First-principles data

Task: estimate the HISS result for Cd₃Hg₂SeTe₄ (R3m).
Answer: computed energy gap 0.81 eV

Task: estimate the LDA result for CaLa₂Ga₃ intermetallic (P4/mmm) (uniaxial strain ∥ [001]: +2.4%, transverse dimensions constant).
Answer: computed energy gap 0.00 eV

Task: estimate the r2SCAN result for K₂AgOBr (P4/mmm).
Answer: computed energy gap 1.35 eV

Task: estimate the HSE06 result for HfNb₅ intermetallic (Cmmm).
Answer: computed energy gap 0.00 eV